Computed values

## InGaZnO4 quenched into the amorphous state at 3 K ps⁻¹, O atom (bonded to 1 In, 1 Ga and 1 Zn; 3.74 Å from the defect) at interstitial H (charge -1; as a hydroxyl; nearest metals In at 2.5 Å, In at 2.5 Å, In at 2.7 Å, Zn at 2.8 Å and Zn at 2.8 Å)
r2SCAN results
remark: not checked against measurements; a learned potential made the glass; it may ionize in a larger cell; metals trap two of the electrons, and in HSE06 such forms are almost never as stable as charge +1; includes a lasting rearrangement of the glass; without the cell's charged background, about 0.2 eV higher per unit of positive charge; with the core hole its sign may differ
O 1s binding energy shift without final-state effects, relative to the O average in the defect-free film: -0.11 eV
initial-state O 1s core-level shift (CLS) from the same atom's binding energy in the pristine structure: 0.11 eV

## CH2OH adsorbed on Mo(110) precovered with 7.1 F per nm², 1.12 nm² cell
rev-vdW-DF2 results
remark: the layer rearranges into a higher form than its reference, and a lower one may exist
Bader net charge Q_ads: -0.37 e
adsorption-induced work function change: -0.63 eV
ω_max of the adsorbate (harmonic): 3559 1/cm

## N on O's site in amorphous In-Ga-Zn oxide (In:Ga:Zn = 2:1:1), at an O site originally bonded to Ga at 1.87 Å, In at 2.10 Å, In at 2.25 Å, Fermi level at the conduction band minimum, against ½N2 and ½O2
DD-PBE0 results
remark: a learned potential made the glass; not checked against measurements, and a related check on crystals missed; one site in one model
energy required to form the defect in charge state +1: 5.36 eV
energy required to form the defect in charge state -1: 3.47 eV

## a free-standing (011) film of 8 cation layers cut from polar orthorhombic (Pca21) ZrO2, polar axis c, with 3 H2O taken up on each face per 38 Å² cell
r²SCAN+rVV10 results
remark: the same calculation in HSE06 missed its lab check; sensitive to the arrangement of H; the k-mesh can miss a band edge
ionization energy (IE) from the bulk VBM at the face with positive polarization charge: 5.67 eV
bulk-referenced ionization potential of the negatively polarized surface: 7.72 eV